Calculated properties

compound, symmetry, case, functional, remark, result
InCr₃VTe₈, R3m, -, HSE, -, largest on-site spin moment 3.412 Bohr magnetons
TaIrZn₂, F4̄3m, -, WC, doubtful: the gap is so narrow that the bands may be crossed or inverted, theoretical band-gap energy 0.12 eV
ordered Zr₀.₅Ti₀.₅SnSe₄, P2, -, DFT-LDA, doubtful: it includes the strain energy of another functional's geometry, E_f -0.72 eV atom⁻¹
Pb₄Si₄Ge₅C₃, Imm2, -, PET-MAD-S 1.6 (machine-learned potential), -, E_f 0.50 eV atom⁻¹
Zr₂S₃, P3̄1c, "neutral Va_{Zr} center (site 3 of 3), 40-atom supercell, Zr-rich conditions", r²SCAN, -, formation energy 2.99 eV
In₂BP₃, I4̄m2, "Zn_{In} center, 1 out of 10", WC, doubtful, net μ_spin per cell 0.000 Bohr magnetons; largest on-site spin moment 0.000 Bohr magnetons
VWAl, P3m1, "(112̄0) surface plane, 6.5 Å thick film", MS0, doubtful: it includes the strain energy of another functional's geometry, specific surface energy 2.73 J m-2
FePbO3, R-3, "sheet, 1 layer", TASK, -, work function Φ 3.98 eV
CoPt, -, "(001) thin film, about 7 Å thick, with rhodium in place of the outermost platinum", r²SCAN, -, spin polarization P close to the Fermi level -66.60 %; largest on-site spin moment 2.076 Bohr magnetons
CdZn₂O₃, I4/mmm, "(110) surface plane, 4.5 Å thick film", r²SCAN, -, theoretical band-gap energy 0.88 eV
Ba₃Nb₂TiO₉, P3̄m1, -, r2SCAN+rVV10, -, density of states within about 0.4 eV of the Fermi energy 0.245 states/eV per atom
Ni₃Au₃Te₈, R3̄m, -, r2SCAN+SOC, -, density of states within about 0.4 eV of the Fermi energy 0.611 states/eV per atom
Ca2Ga2O5, Ima2, "C substituting for O (4-fold site), 1 in 20", optPBE-vdW, -, theoretical largest spacing between adjacent energy levels near the Fermi level 1.336 eV; theoretical energy gap between occupied and unoccupied states 1.336 eV
Pd₅Te, C2/m, "(010) surface plane, 11.9 Å thick film", HSEsol, doubtful: it includes the strain energy of another functional's geometry, specific surface energy 1.55 J m-2
Y₃ScAl₄O₁₂, Pm, -, rMS-RPBEl, doubtful: it includes the strain energy of another functional's geometry, ΔE_mix vs. Pnma ScAlO₃ and Pnma YAlO₃ 9.882 meV per atom
Pb₃S₂I₂, -, "(110) thin film, ~12 Å thick, indexed on the ordered crystal's axes, outermost Pb replaced by Sn", r²SCAN, -, theoretical lowest direct band-gap energy E_dir 2.199 eV
CuAl2Se4, I-42m, -, r²SCAN, -, density of states within about 0.2 eV of the Fermi energy 0.580 states/eV per atom
CaIrIn₂, Cmcm, "(010) surface plane, 10.4 Å thick film", GAM, doubtful: it includes the strain energy of another functional's geometry, specific surface energy 0.58 J m-2
Hf₄CN, I4₁md, -, optB88-vdW, -, density of states within about 0.4 eV of the Fermi energy 0.493 states/eV per atom
TaRu₂Ge, I4/mmm, -, r2SCAN+SOC, -, E_f -0.40 eV atom⁻¹
V2MoCr, Fm-3m, "Hf substituting for Mo, 1 in 8", BLYP, doubtful: it includes the strain energy of another functional's geometry, substitutional energy 1.08 eV
Sc₅Ru₄Ga, P4/mmm, -, HSE, -, theoretical band-gap energy 0.00 eV
Hf2WSi2, P4/mbm, -, r²SCAN, -, E_f -0.74 eV atom⁻¹
Ir₂CoPt, P4mm, -, PET-OMat-S (machine-learned potential), -, cell volume per atom 13.9 Å^3/atom